First-principles data

Hg2SnSiAs4 (space group I-42m) was studied in DFT-HSE06 (remark: without LO-TO splitting), where its highest zone-center phonon equals 389 cm-1.